formula, space group, case, method, change in volume [%]
rhombohedral Sb, No. 166, under 3 GPa, DFT (PBEsol), -5.707
La2CoNi, No. 160, under 4 GPa, DFT (PBE), -10.13
Ge3C, P3m1, at 4 GPa, DFT-LDA, -3.753
Ca4NSbBr2, No. 119, under 4 GPa, DFT (PBEsol), -8.121
YHf2Zr, No. 187, under 0.5 GPa, DFT (PBEsol), -0.574
Sr2ZrNbO6, No. 123, under 1.5 GPa, DFT (PBE), -0.911
NdOI, No. 129, under 8 GPa, PBE+D3(BJ), -17.10
SnTiN2, R-3m, at 15 GPa, DFT (PBEsol), -7.342
GeSi5C6, No. 156, under 2 GPa, DFT (PBE), -0.950
Hf3TiO8, P-4m2, at 16 GPa, DFT (PBE), -7.489
3R-WSe2, -, under 1 GPa, PBE+D3(BJ), -1.855
PbSrZrSnO6, No. 123, under 7.5 GPa, DFT (PBEsol), -4.108
SrTi2SnS6, No. 123, under 2 GPa, DFT (PBEsol), -2.243
Mg2PtPb, No. 194, under 1 GPa, DFT (PBEsol), -1.211
ReSSe, No. 186, under 1 GPa, PBE+D3(BJ), -1.780
GeSc2Se2Te2, No. 166, under 2 GPa, PBE+D3(BJ), -6.406
Ge4TeSe3, No. 160, under 8 GPa, DFT (PBEsol), -11.28
HgZnSTe, No. 160, under 4 GPa, DFT (PBE), -6.917
In4GaAs5, No. 160, under 1 GPa, DFT (PBEsol), -1.657
MgZnSe2, No. 160, under 4.5 GPa, DFT (PBEsol), -6.750
MgS, No. 186, under 1.5 GPa, DFT (PBEsol), -2.415
InGaSe2, R3m, at 2 GPa, r2SCAN+D3(BJ), -5.804
Zr3Al3C5, No. 194, under 1.5 GPa, DFT (r2SCAN), -0.712
CaPbTi2O6, P4/mmm, at 8 GPa, DFT (PBEsol), -3.804
RuCoSi4, R-3m, at 2.5 GPa, DFT (PBEsol), -1.292
GaAl2PAs2, No. 156, under 6 GPa, DFT (PBEsol), -6.577
PbHfCO, No. 156, under 1.5 GPa, rev-vdW-DF2, -1.625
CdHgTe2, No. 115, under 1 GPa, DFT (PBEsol), -2.242
PtNi3Ge4, No. 123, under 15 GPa, DFT (PBEsol), -7.646
GeSi5, No. 119, under 2 GPa, DFT (PBEsol), -2.104
HfZr2SiO8, No. 82, under 15 GPa, DFT (PBE), -6.053
In2Ga3P5, No. 160, under 6 GPa, DFT (PBEsol), -6.601